First-principles data

Task: estimate the DD-RSH-CAM result for the N(O) defect in bixbyite In2O3 (remark: this charge state isn't settled).
Answer: closest nitrogen–oxygen distance, charge state +5 1.23 Å and off-centre displacement of the N atom at charge +5 2.09 Å